We ran r2SCAN+rVV10 on HgGaPaCl6 in P-31c and found that its theoretical minimum direct band gap is 0.95 eV and its theoretical SOC-corrected band gap is 0.79 eV.

We ran r2SCAN on Sc6MgAl in P4/mmm and found that its ħω_p (intraband, unscreened) is 2.66 eV, its minimum Drude plasma frequency over polarization directions is 2.25 eV, its energy of the lowest plasmon mode is 13.00 eV, its Q_LSP (−ε′/ε″) at 633 nm is 0.46, its solar absorptivity of the opaque material is 42 % and its visible light transmission (VLT) through a 10 nm film is 39 %.

We ran r2SCAN+rVV10 on C14H30N8O4Pt in P-1 and found that its shear modulus is 8.2 GPa, its modulus of elasticity is 21.3 GPa, its negative ratio of transverse to axial strain is 0.30, its theoretical density is 2.10 g/cc, its hydrostatic bulk modulus is 17.0 GPa and its A^U is 3.8.

We ran r2SCAN+rVV10 on Rb2Mg3GeAs4 in C222 and found that its theoretical energy gap is 0.87 eV.

We ran r2SCAN on Zr4SiC2 in Cmcm and found that its shear modulus is 103 GPa, its modulus of elasticity is 256 GPa, its negative ratio of transverse to axial strain is 0.25, its theoretical density is 6.11 g/cc, its hydrostatic bulk modulus is 168 GPa and its A^U is 0.31.

We ran r2SCAN on Ti2IrPt in Cmmm and found that its nearest-neighbour Ti–Ir distance is 2.74 Å and its nearest-neighbour Ti–Pt distance is 2.74 Å.

When NaCuC2 in P4/mmm is calculated with HSE06, the theoretical minimum direct band gap is 2.13 eV and the theoretical SOC-corrected band gap is 1.98 eV.

We ran HSE06 on Ca3SnS4 in P4/mmm and found that its theoretical minimum direct band gap is 0.75 eV, its theoretical SOC-corrected band gap is 0.69 eV and its theoretical minimum direct band gap with spin-orbit coupling is 0.70 eV.

We ran r2SCAN on Ag3In in P6_3/mmc and found that its R at λ = 450 nm is 69 %, its R at λ = 550 nm is 67 %, its R at λ = 633 nm is 72 % and its R at λ = 650 nm is 75 %.

When Na5Cm4Si4O17 in I-4 is calculated with r2SCAN, the atomic volume is 12.7 A^3/atom.

When ZnNpF6 in Fm-3m is calculated with r2SCAN+U, the average volume of zinc atoms by Bader partitioning is 8.4 Å³, the average volume of neptunium atoms by Bader partitioning is 17.1 Å³ and the average volume of fluorine atoms by Bader partitioning is 16.8 Å³.

When Tl2VCl6 in I4/mmm is calculated with r2SCAN+U+rVV10, the atomic volume is 25.0 A^3/atom.

We ran r2SCAN on YTaAl in P4/nmm and found that its nearest-neighbour Ta–Al distance is 2.81 Å and its nearest-neighbour Y–Al distance is 3.01 Å.

When BaSrPI in R3m is calculated with r2SCAN, the r2SCAN band gap without spin-orbit coupling is 1.72 eV.

When C20H14N2O2 in P2_1/c is calculated with r2SCAN+rVV10, the formation energy is -0.08 eV/atom.

When BaRh3Ga2 in P6/mmm is calculated with r2SCAN, the product of resistivity and electron mean free path along the least favourable axis is 26.5 ×10⁻¹⁶ Ω m².

We ran r2SCAN + spin-orbit coupling on LiYPdGe in F-43m and found that its r²SCAN energy gap with spin-orbit interaction is 0.52 eV.

When Nb2IrGa in Pmmm is calculated with r2SCAN, the density of states at the Fermi energy is 0.54 per eV per atom.

We ran r2SCAN+rVV10 on RbLaHgTe3 in Cmcm and found that its Rb 4p electron count per atom (filled states) is 6.0, its rubidium 4p band centre (filled states only, valence band top at zero) is -11.01 eV, its La 5d electron count per atom (filled states) is 1.9, its La 4f electron count per atom (filled states) is 0.2, its lanthanum 4f band centre (filled states only, valence band top at zero) is -0.86 eV and its Hg 5d electron count per atom (filled states) is 9.9.

We ran r2SCAN on Ba2YPdO6 in Fm-3m and found that its R at λ = 450 nm is 24 %, its R at λ = 550 nm is 17 %, its R at λ = 633 nm is 14 % and its R at λ = 650 nm is 14 %.

We ran r2SCAN+rVV10 on C2H5N3NaO4PS in P-1 and found that its hydrostatic pressure coefficient of the energy gap is -92.8 meV/GPa, its theoretical dE_g/d ln V is 2.07 eV, its theoretical logarithmic volume derivative of the minimum direct bandgap is 1.91 eV and its hydrostatic bulk modulus is 22.3 GPa.

We ran r2SCAN on LiYPt2Ge2 in P-3m1 and found that its 400–700 nm absorption cross section per volume of a sphere in water in the small-particle limit is 27 μm²/μm³ and its 700–1350 nm absorption cross section per volume of a sphere in water in the small-particle limit is 5.0 μm²/μm³.

When CaFeZnP in P4/nmm is calculated with r2SCAN, the mean Fe spin moment together with the spin it induces in its surroundings is 2.22 μB.

We ran r2SCAN on π-phase Mg3FeAl9Si5 and found that its 3d-projected local density of states at the Fermi level per eV per iron atom is 0.31, its 3p-projected local density of states at the Fermi level per eV per aluminum atom is 0.15 and its 3p-projected local density of states at the Fermi level per eV per silicon atom is 0.19.

We ran r2SCAN on CaNbO4 in P-1 and found that its average volume of calcium atoms by Bader partitioning is 12.4 Å³, its average volume of niobium atoms by Bader partitioning is 9.4 Å³ and its average volume of oxygen atoms by Bader partitioning is 15.5 Å³.

We ran r2SCAN+rVV10 on NbNi2Te3 in P21/m and found that its elastic tensor component C46 is 10.8 GPa.

When MnPd2Te3 in P2_1/m is calculated with r2SCAN+rVV10, the density of states at the Fermi energy is 0.57 per eV per atom.

We ran r2SCAN on Ta5Mo4Au in P4/mmm and found that its 400–700 nm absorption cross section per volume of a sphere in water in the small-particle limit is 12 μm²/μm³ and its 700–1350 nm absorption cross section per volume of a sphere in water in the small-particle limit is 4.0 μm²/μm³.

When Cu3Mg2SbO6 in R-3c is calculated with r2SCAN, the hydrostatic pressure coefficient of the energy gap is 24.9 meV/GPa, the theoretical dE_g/d ln V is -3.01 eV, the theoretical logarithmic volume derivative of the minimum direct bandgap is -3.01 eV and the hydrostatic bulk modulus is 121 GPa.

When Ti4ZnC2As in P-6m2 is calculated with r2SCAN, the main component Vzz of the EFG tensor at Zn is -10.2 ×10²¹ V/m², the electric field gradient asymmetry η at the zinc nucleus is 0.00, the Zn NQCC (absolute value) is 30.1 MHz, the Zn NQR frequency ν_NQR (highest line) is 9.03 MHz, the main component Vzz of the EFG tensor at C is 0.16 ×10²¹ V/m² and the electric field gradient asymmetry η at the carbon nucleus is 0.00.

We ran r2SCAN on NbV2Ir in P4_2/mmc and found that its formation energy is -0.45 eV/atom.

When Cs2PbCl2F2 in I4/mmm is calculated with r2SCAN+rVV10, the average partial charge on cesium by Bader partitioning is 0.87 e, the average partial charge on lead by Bader partitioning is 1.47 e, the average partial charge on chlorine by Bader partitioning is -0.78 e and the average partial charge on fluorine by Bader partitioning is -0.83 e.